DFT results

Q: What does DFT-r2SCAN give for KNbB2O6 (Pmn21)?
A: The average Bader volume of K is 21.9 Å³, the average Bader volume of Nb is 9.0 Å³, the average Bader volume of B is 1.6 Å³ and the average Bader volume of O is 16.9 Å³.

Q: What does DFT-r2SCAN give for orthorhombic intermetallic LaAu5Al2 (Immm, orthorhombic)?
A: The average Bader volume of La is 22.3 Å³, the average Bader volume of Au is 24.6 Å³ and the average Bader volume of Al is 7.3 Å³.

Task: estimate the r2SCAN+U result for MnAlF5 (Immm).
Answer: average Bader volume of Mn 10.5 Å³, average Bader volume of Al 3.0 Å³ and average Bader volume of F 14.4 Å³

Q: What does DFT-r2SCAN give for tetragonal hafnium cobalt germanide Hf4CoGe (P4/mcc, tetragonal)?
A: The average Bader volume of Hf is 17.8 Å³, the average Bader volume of Co is 18.8 Å³ and the average Bader volume of Ge is 21.9 Å³.

Q: What does DFT-r2SCAN give for orthorhombic intermetallic Sc8Ru2Ag (Imm2, orthorhombic)?
A: The average Bader volume of Sc is 13.7 Å³, the average Bader volume of Ru is 40.3 Å³ and the average Bader volume of Ag is 38.1 Å³.

Task: estimate the DFT-r2SCAN result for Y2ScPd5Al2 (P4/mbm).
Answer: average Bader volume of Y 15.4 Å³, average Bader volume of Sc 11.2 Å³, average Bader volume of Pd 24.9 Å³ and average Bader volume of Al 8.0 Å³

Q: What does DFT-r2SCAN give for cubic copper tin antimonide Cu4SnSb (F-43m, cubic)?
A: The average Bader volume of Cu is 13.0 Å³, the average Bader volume of Sn is 19.8 Å³ and the average Bader volume of Sb is 21.8 Å³.

Task: estimate the DFT-r2SCAN result for orthorhombic intermetallic Sr2Rh3Sn5 (Ibam, orthorhombic).
Answer: average Bader volume of Sr 18.9 Å³, average Bader volume of Rh 23.3 Å³ and average Bader volume of Sn 24.5 Å³